Calculated properties

CuPtAl2 (Cmmm) / HSE06 / calculated E_gap: 0.00 eV
magnesium zinc sulfide MgZn2S3 (P-3m1, #164) / PBEsol / bulk modulus B: 92 GPa
rubidium potassium indium bromide Rb2KInBr4 (P2/m, #10), -1% uniaxial strain along [001] / r²SCAN / minimum optical phonon frequency ω_min at the Γ point (imaginary modes negative): 24.99 cm⁻¹ / mean high-frequency relative permittivity: 2.940 / directionally averaged long-wavelength refractive index: 1.714
intermetallic CaY3Pt4Mg2 (C2, #5) / r2SCAN+SOC (remark: doubtful: it includes the strain energy of another functional's geometry) / enthalpy of formation: -1.04 eV/atom
titanium indium nitride Ti2In2N (R-3m, #166) / r2SCAN+SOC / cell volume per atom: 16.4 Å³/atom
strontium silver lead sulfide SrAg2PbS4 (I-42m, #121) / PBEsol / cell volume per atom: 22.7 Å³/atom
TiO2(B) (C2/m), +0.75% shear strain between [001] and [010] / GFN1-xTB (tight binding) / energy difference ΔE with respect to the unstrained lattice: 0.133 meV/atom / shearing stress: 0.537 GPa
GaYZnSe2STe (P1, #1), on the lattice of ZnInGaSe2STe / PBEsol / avg. NN distance rNN: 2.406 Å / average of the 4 shortest interatomic distances from the Y site: 2.719 Å